DFT results

monoclinic In5BN5Sb [Cm]
functional: r²SCAN
electronic density of states near the Fermi level (within about 0.4 eV): 0.147 states/eV per atom

CrRhPd6 [P4/mmm]
functional: r²SCAN
remark: doubtful
electronic density of states near the Fermi level (within about 0.4 eV): 1.339 states/eV per atom
largest local magnetic moment (spin contribution): 3.448 μ_B

rhombohedral ordered Mo0.5W0.5B2 [R3m]
functional: LAK
electronic density of states near the Fermi level (within about 0.4 eV): 0.275 states/eV per atom

tetragonal NbPt6Zn [P4/mmm]
functional: GGA-PBEsol
electronic density of states near the Fermi level (within about 0.4 eV): 0.493 states/eV per atom

tetragonal MnRu4Pb3 [I4/mmm]
functional: GGA-PBEsol
electronic density of states near the Fermi level (within about 0.4 eV): 0.637 states/eV per atom
polycrystalline shear modulus in the Voigt-Reuss-Hill approximation: 58.05 GPa
Hill-averaged Young's modulus: 156.9 GPa
maximum phonon frequency at Γ (simulation cell): 210.3 cm^-1
largest local magnetic moment (spin contribution): 3.492 μ_B
ν_VRH: 0.351

tetragonal Ba6Bi3N2 [I4/mmm]
functional: GGA-PBEsol
electronic density of states near the Fermi level (within about 0.4 eV): 1.127 states/eV per atom

trüstedtite (Ni3Se4), +0.5% (001) biaxial strain
functional: HSE06
electronic density of states near the Fermi level (within about 0.4 eV): 0.428 states/eV per atom
strain energy: 0.399 meV per atom
mean biaxial stress (tension positive): 0.766 GPa

tetragonal Fe2Pt5Zn [I4/mmm], collinear AFM, moments changing sign from one (100) plane to the next
functional: HSE06
electronic density of states near the Fermi level (within about 0.4 eV): 0.340 states/eV per atom
largest local magnetic moment (spin contribution): 3.700 μ_B

tetragonal Pt12Ag3Sn [P4/mmm]
functional: optB88-vdW
electronic density of states near the Fermi level (within about 0.4 eV): 0.801 states/eV per atom

orthorhombic Ba2CoAgN2 [Pmmm]
functional: GGA-PBEsol
electronic density of states near the Fermi level (within about 0.4 eV): 0.504 states/eV per atom
largest local magnetic moment (spin contribution): 0.907 μ_B

monoclinic Hf3PtS4Te4 [P2/m], +2% (100) biaxial strain
functional: LDA
electronic density of states near the Fermi level (within about 0.4 eV): 0.283 states/eV per atom

monoclinic HfZrB [P2/m], +1.6% (001) biaxial strain
functional: v2-sregTM
electronic density of states near the Fermi level (within about 0.4 eV): 0.609 states/eV per atom

ZrSn3S7Te [P3m1], -0.8% uniaxial strain along [1-100]
functional: vdW-DF2
electronic density of states near the Fermi level (within about 0.4 eV): 0.190 states/eV per atom

monoclinic Cu4PbSiS4Se2 [Cm], -2.4% (001) biaxial strain
functional: r²SCAN
electronic density of states near the Fermi level (within about 0.4 eV): 0.318 states/eV per atom
strain energy: 8.427 meV per atom
mean biaxial stress (tension positive): -2.798 GPa

rhombohedral V3Cr4 [R-3], +0.5% axial strain in the [0001] direction
functional: r²SCAN
electronic density of states near the Fermi level (within about 0.4 eV): 0.872 states/eV per atom
strain energy: 0.115 meV per atom
axial stress under uniaxial loading (tensile positive): 0.564 GPa

orthorhombic Sr4Pd8Bi3Sb [Fmm2]
functional: r2SCAN+SOC
electronic density of states near the Fermi level (within about 0.4 eV): 0.446 states/eV per atom

Rh4Ni3PtGe4 [P-43m], at 3 GPa
functional: r2SCAN+SOC
electronic density of states near the Fermi level (within about 0.4 eV): 0.432 states/eV per atom

Nb8CuNi3Pt12 [R-3m]
functional: vdW-DF-cx
electronic density of states near the Fermi level (within about 0.4 eV): 1.116 states/eV per atom

monoclinic Sr6LiMgIn4 [C2/m], -0.5% axial strain in the [100] direction
functional: HISS
electronic density of states near the Fermi level (within about 0.4 eV): 0.590 states/eV per atom

C14 TiCr2 [P63/mmc], -2.25% biaxial strain in the (10-10) plane, other dimensions held
functional: r²SCAN
electronic density of states near the Fermi level (within about 0.4 eV): 0.638 states/eV per atom
mean biaxial stress (tension positive): -11.97 GPa

trigonal Ga3Al5N7As [P3m1]
functional: HSE06
electronic density of states near the Fermi level (within about 0.4 eV): 0.048 states/eV per atom

Y2Co4SiGe [Amm2], no spin
functional: HSE06
electronic density of states near the Fermi level (within about 0.4 eV): 0.372 states/eV per atom

monoclinic HfVPt2Se8 [P2/m], ferromagnetic configuration
functional: HSE06+D3(BJ)
electronic density of states near the Fermi level (within about 0.4 eV): 0.256 states/eV per atom
spin polarisation in the vicinity of the Fermi level: 25.79 %
largest local magnetic moment (spin contribution): 1.784 μ_B

trigonal TaPt3Se6Te2 [P3m1]
functional: rev-vdW-DF2
electronic density of states near the Fermi level (within about 0.4 eV): 0.441 states/eV per atom

tetragonal Ba4Rh2AgAuN2 [P4/mmm], P4/mmm-type order, 100% pairs of dissimilar atoms
functional: r²SCAN
electronic density of states near the Fermi level (within about 0.4 eV): 0.398 states/eV per atom
relative energy E_rel (reference: I4/mmm ordering): -0.100 meV per atom

MgCdRh8Zn4Sn2 [I4/mmm]
functional: r2SCAN+D3(BJ)-ATM+SOC
electronic density of states near the Fermi level (within about 0.4 eV): 0.333 states/eV per atom

UPt4B [P6/mmm], +1.5% biaxial strain in the (11-20) plane, other dimensions held
functional: r²SCAN
remark: doubtful: the cells may be in different spin or electronic states, so their differences needn't come from the stated change
electronic density of states near the Fermi level (within about 0.4 eV): 0.634 states/eV per atom
spin polarisation in the vicinity of the Fermi level: 52.42 %
largest local magnetic moment (spin contribution): 2.554 μ_B
strain energy: -6.865 meV per atom

orthorhombic NiSiP2 [Ima2]
functional: WC
electronic density of states near the Fermi level (within about 0.4 eV): 0.476 states/eV per atom

TaFe2B [Cmcm]
functional: LDA
electronic density of states near the Fermi level (within about 0.4 eV): 0.833 states/eV per atom
spin polarisation in the vicinity of the Fermi level: -21.80 %
largest local magnetic moment (spin contribution): 1.327 μ_B

hexagonal NbMoSeTe3 [P-6m2]
functional: BEEF-vdW
electronic density of states near the Fermi level (within about 0.4 eV): 0.621 states/eV per atom

monoclinic Ru4Rh2NiAl7 [C2/m], under 9 GPa
functional: GGA-PBEsol
electronic density of states near the Fermi level (within about 0.4 eV): 0.314 states/eV per atom

NbSn3S2Se6 [P2/m]
functional: TM
electronic density of states near the Fermi level (within about 0.4 eV): 0.254 states/eV per atom